Simulation summary

compound & case & method & ²⁷Al quadrupolar coupling constant [MHz] & atomic spin population (Voronoi partitioning) [electrons] \\
\hline
theta-Al2O3 & pair made of a F-for-O substitution and a Hf-for-Al substitution, charge -1, spin 1/2, on the O site with 3 Al at a mean 1.83 Å and the Al site with 6 O at a mean 1.93 Å, about C1 symmetry, nucleus: Al with 5 O at 1.85 to 2.03 Å, 2.86 Å from the atom with the most spin & DD-PBE0 on HSE06 geometries & -4.39 & 0.151 \\